Computed values

| Formula | Space group | Case | Theory | Remark | Result |
|---|---|---|---|---|---|
| RbGaPH | P3m1 | - | DFT-HSE06 | - | ΔH_f -0.42 eV per atom |
| Y2PtIn intermetallic | P4/mmm | (110) slab, 12.5 Å thin film | DFT-HSE06 | - | electronic DOS in a window of about ±0.2 eV centered on the Fermi energy 0.568 states/eV per atom |
| Ag3NbS2Se2 | Cmm2 | Mo substituting for Nb, 1 in 4 | DFT-r2SCAN | - | calculated widest gap in the density of states around E_F 0.641 eV; calculated electronic gap between occupied and empty levels 0.215 eV |
| VCoSi | Pnma | (001) surface, 6.8 Å film | optPBE-vdW | - | calculated bandgap 0.00 eV |
| lanthanum indium oxide (La4In2O) | I4/mmm | (100) slab, 4.9 Å thin film | HSE03 | - | work function φ 2.51 eV |
| Cs2PdSeTe | Imm2 | neutral Cu interstitial (Cu_i), relative to the pure elements, supercell of 35 atoms | optB88-vdW | doubtful: it includes the strain energy of another functional's geometry | defect formation energy 1.77 eV |
| MgPdGa intermetallic | I4mm | - | DFT-PBEsol | - | lowest optical-branch frequency at the BZ center (negative for an imaginary mode) 142.9 cm⁻¹ |
| RhPtGa4 intermetallic | P4/mmm | - | DFT-HSE06 | doubtful | electronic DOS in a window of about ±0.4 eV centered on the Fermi energy 0.396 states/eV per atom |
| Bi | P63/mmc | - | DFT-HSE06 | doubtful | electronic DOS in a window of about ±0.2 eV centered on the Fermi energy 0.384 states/eV per atom; avg. Fermi velocity v_F 2.902 10⁵ m/s |
| ZrCu4Zn intermetallic | F-43m | neutral Cu vacancy (V_Cu), 24-atom supercell | DFT-r2SCAN | - | electronic DOS in a window of about ±0.4 eV centered on the Fermi energy 0.385 states/eV per atom |
| thallium cobalt chloride (TlCoCl3) | P63/mmc | (10-10) slab, 5.9 Å thin film | PBEsol+DMFT | - | calculated bandgap 4.00 eV |
| VIr8 intermetallic | - | (110)-oriented film, ~11 Å thick ({100} of the parent cubic lattice), outermost Ir replaced by Cu | DFT-PBEsol | doubtful | electronic DOS in a window of about ±0.2 eV centered on the Fermi energy 0.848 states/eV per atom |